Computed values

perovskite SrHfO<sub>3</sub> with 1 In and 1 Ta both substituting for Hf per 8 formula units, lowest arrangement found, stress-free, space group P-1, pseudocubic axes a ≤ b ≤ c by PBEsol on r2SCAN+rVV10 geometries (remark: not checked against measurements) => ⟨Z*<sub>aa</sub>⟩ of Ta 7.01 e, average Born dynamical charge of Ta along b 7.04 e, mean Born effective charge Z*<sub>cc</sub> of Ta 6.43 e, ⟨Z*<sub>aa</sub>⟩ of In 3.65 e, average Born dynamical charge of In along b 3.62 e, mean Born effective charge Z*<sub>cc</sub> of In 3.97 e